We ran HISS on a substitutional nitrogen impurity (N_O) in an amorphous oxide of In and Zn in the atomic ratio 1:5 (O site, originally CN = 4 with r(O–Zn) = 1.95, 1.96, 1.96, 2.01 Å) (remark: a learned potential made the glass; not checked against measurements, and a related check on crystals missed; a single hole may be bound too weakly; one site in one model) and found that its effective two-electron correlation energy (U_eff) is -0.35 eV.